Calculated properties

| Crystal | Case | Method | S–C separation averaged over 3 neighbours of the defect's sulfur atom (96-site supercell, single-k-point sampling) [Å] | Total spin magnetic moment [μ_B] |
|---|---|---|---|---|
| 4H-CSi | S on the Si site (SSi), 4H host, defect with charge -1 and Cs point-group symmetry | r²SCAN | 1.910 | 1 |